First-principles data

According to r2SCAN meta-GGA, CaCuSb (Immm) (no spin) has an energy of formation of -0.6 eV per atom.
At the r2SCAN+rVV10 level, Ag₅Ba (P6/mmm) shows an energy of formation of -0.1 eV per atom.
According to r2SCAN+rVV10, Sn₇TiBa₁₆S₃₂ (P1) has an energy of formation of -1.8 eV per atom.
According to r2SCAN+rVV10, Sc₅As₄Te (P6₃/mmc) has an energy of formation of -1.6 eV per atom.
According to r2SCAN+rVV10, In₂Cd₅Te₈ (I4̄m2) has an energy of formation of -0.5 eV per atom.
According to r2SCAN meta-GGA, La₃Ca₂Ge₃ (P6₃/mcm) has an energy of formation of -0.8 eV per atom.
According to r2SCAN+U+rVV10, LiMnO₅As (P1̄) has an energy of formation of -1.8 eV per atom.
At the r2SCAN+D4 level, Ge4TeS3 (P-1) shows an energy of formation of -0.2 eV per atom.